| crystal | method | reactant Y-Si distance to the leaving group [Å] | total Mayer-Wiberg bond order to the leaving ligand | relaxed stretching force constant of the bond being broken [N/m] | sum of Bader atomic charges over the leaving ligand in the reactant [e] | electronic dissociation energy to frozen fragments [kJ/mol] |
|---|---|---|---|---|---|---|
| gas-phase reaction YCp2(SiMe3) → YCp2 + SiMe3 | PBE0-D3(BJ) | 2.922 | 0.72 | 83 | -0.62 | 257 |
| the gas-phase reaction Y(SiH3)Cl2 → YCl2 + SiH3 | PBE0-D3(BJ) | 2.892 | 0.79 | 87 | -0.61 | 243 |